BaCoNb2O8 in P-1
functional: r²SCAN+U
vibrational Helmholtz energy A_vib at 50 K: 68 meV/atom
vibrational Helmholtz energy A_vib at 100 K: 66 meV/atom
vibrational Helmholtz energy A_vib at 200 K: 55 meV/atom
vibrational Helmholtz energy A_vib at 298 K: 37 meV/atom
vibrational Helmholtz energy A_vib at 600 K: -53 meV/atom
vibrational Helmholtz energy A_vib at 1000 K: -228 meV/atom